Calculations on Pt grain-boundary diffusion in the Σ = 11 (113)[1-10] symmetric tilt GB of FCC Ir with GGA-PBEsol (remark: the same calculation in r2SCAN missed its lab check) yield a segregation energy, E_seg, with respect to the most stable bulk site in Ir (negative for attraction) of -0.18 eV.